First-principles data

Hole-type charge carriers in trigonal Al3Ca3SbSi2O14 (space group P321) was studied in r2SCAN+SOC (remark: The holes are so heavy that they may hop rather than move in bands, which the calculation assumes), where its thermopower S with 1e+18 carriers/cm³ at 600 K equals 827 uV/K, its thermopower S with 1e+19 carriers/cm³ at 600 K equals 628 uV/K, its thermopower S with 1e+20 carriers/cm³ at 600 K equals 430 uV/K and its thermopower S with 1e+21 carriers/cm³ at 600 K equals 234 uV/K. Within r2SCAN meta-GGA, monoclinic TiLa2CaO6 (space group P21/c) is found to have a wavenumber of the most intense infrared band of 346 cm-1, an integrated IR intensity (strongest peak) of 1419 km/mol, a total integrated IR intensity of 11797 km/mol and a highest polar longitudinal optical phonon frequency of 654 cm-1. orthorhombic NbCoBa4O8 (space group Cmmm) was studied in r2SCAN+U, where its average volume per atom equals 15.8 Å³/atom. Within r2SCAN+U, monoclinic VAlO3 (space group P21/m) (evaluated at temperature T = 600 K) is found to have an ω at 50% κph accumulation of 104 cm-1 and an ω at 90% κph accumulation of 314 cm-1. Hole-type charge carriers in tetragonal MgCa2SbN (space group P4/mmm) was studied in r2SCAN+SOC (remark: The undoped crystal's own electrons and holes change the coefficient by 10 μV/K or more up to 10¹⁹ per cm³ at 300 K, up to 10¹⁹ at 600 K and up to 10²⁰ at 900 K, and the second set's often at heavier doping and lower temperature too. Those values hang on the gap, and on giving electrons and holes the same relaxation time. r2SCAN usually makes a gap too narrow. HSE06 gives these bands a gap of 0.05 eV), where its thermopower S with 1e+18 carriers/cm³ at 900 K equals 24 uV/K, its thermopower S with 1e+19 carriers/cm³ at 900 K equals 52 uV/K and its thermopower S with 1e+20 carriers/cm³ at 900 K equals 117 uV/K. monoclinic AlCaSiN3 (space group P21) was studied in r2SCAN meta-GGA (remark: signs depend on the cell's orientation), where its piezoelectric stress coefficient e34 equals 0.58 C m⁻² and its piezoelectric stress coefficient e36 equals 0.07 C m⁻². Within r2SCAN meta-GGA, monoclinic TiMg3BaN4 (space group Cm) (remark: signs depend on the cell's orientation) is found to have an ionic contribution to the clamped EO tensor element r42 of -2.49 pm/V, an ionic contribution to the clamped EO tensor element r23 of -2.26 pm/V, an ionic contribution to the clamped EO tensor element r31 of -2.09 pm/V, an ionic contribution to the clamped EO tensor element r53 of -1.16 pm/V, an ionic contribution to the clamped EO tensor element r33 of -0.80 pm/V and an ionic contribution to the clamped EO tensor element r62 of 1.07 pm/V. Within r2SCAN meta-GGA, orthorhombic CoP is found to have a root mean square displacement (RMSD) of Co along the crystallographic a axis at 298 K of 0.056 Å, a root-mean-square displacement of cobalt atoms along b at 298 K of 0.070 Å, a √⟨u_c²⟩ of Co at 298 K of 0.061 Å, a root mean square displacement (RMSD) of P along the crystallographic a axis at 298 K of 0.063 Å, a root-mean-square displacement of phosphorus atoms along b at 298 K of 0.061 Å and a √⟨u_c²⟩ of P at 298 K of 0.060 Å.